Calculated properties

We ran HSE on KNaCaSiS4 (I212121) and found that its computed E$_{g}$ is 3.9 eV.
We ran r2SCAN+rVV10 on the (001) surface of YS2 (P4/nmm) and found that its workfunction is 5.5 eV.
When BeGeAs$_{2}$ (I$\bar{4}$2d) is calculated with Meep, on r2SCAN with the gap of HSE06, the WGP ER (λ = 365 nm) is 23.6 dB and the 365 nm transmittance as a wire-grid polarizer is 66 %.
We ran r²SCAN on the (10$\bar{2}$) surface plane of Zn$_{3}$Si$_{2}$O$_{7}$ (P2$_{1}$) and found that its valence band maximum below the vacuum level is 6.9 eV.
When ZrSe$_{2}$S (P2$_{1}$/m) is calculated with HSE, the computed E$_{g}$ is 0.9 eV.
When LiInSnGeN$_{4}$ (Pc) is calculated with r2SCANh, the computed minimum direct band gap is 2.26 eV and the theoretical density is 5.90 g/cm³.
When B2 PdBe (Pm-3m) (spin-orbit: if heavy) is calculated with r2SCAN with the coupling to phonons, the r2SCAN electronic specific heat coefficient γ, including any spin-orbit correction is 3.80 mJ/(mol K²).
We ran r²SCAN on Cu3Rh4O8 (R-3m) (remark: the magnetic order is undecided) and found that its maximum local moment m$_{max}$ is 0.16 μB, its magnetisation μ$_{0M}$ is 0.06 T, its abs((N_↑ − N_↓)/(N_↑ + N_↓)) at E$_{F}$ is 70 % and its ferromagnetic stabilization energy relative to the lowest competing magnetic order is 0.0 meV per magnetic atom.
When the (0001) surface of Zr5RuSb3 (P63/mcm) is calculated with r²SCAN, the surface formation energy is 1.3 J m-2.
When the (212) surface plane of InPb$_{2}$Bi (P4/mmm) is calculated with r2SCAN+rVV10 (remark: perhaps lowered by a distortion), the surface formation energy is 0.4 J m-2.
We ran phonons alone in r2SCAN, at 300 K on Lu$_{2}$SnN (P6$_{3}$/mmc) and found that its electron λ$_{mfp}$ (300 K, r2SCAN) is 10.3 nm.
We ran r²SCAN on the (112) surface plane of AgInS$_{2}$ (AIS) (P4$_{1}$2$_{1}$2) and found that its surface formation energy is 0.4 J m-2.
When BaTaNbO6 (P63) is calculated with r2SCANh, the static k value is 15.
When LiSbO2 (C2/c) is calculated with HSE, the computed minimum direct band gap is 3.88 eV.
When 2H-CuAlO2 (P63/mmc) is calculated with r2SCAN+rVV10, the E$_{form}$ is -2.3 eV atom⁻¹.
We ran HSE on MgAlSbTe (Pmn2$_{1}$) and found that its computed minimum direct band gap is 2.33 eV.